Computed values

Within r2SCAN, Ra2Be4AsP3 (Amm2) is found to have a volume of 19.4 Å³/atom.

Within optB88-vdW, TiMoSi2C4 (P3m1) (at 8 GPa) is found to have a volume of 11.4 Å³/atom.